NaYS4 (P4/nbm) by derived from HSE06, and from the study of doping limits (r2SCAN+rVV10, against HSE06's band edges) -> span between the two doping limits 1.50 eV
Na3Ca3AlSb4 (P63mc) by HSE06+D3 -> computed least direct gap 0.85 eV, computed band gap with spin-orbit coupling 0.74 eV, density 3.79 g/cm³, energy above competing phases 4 meV/atom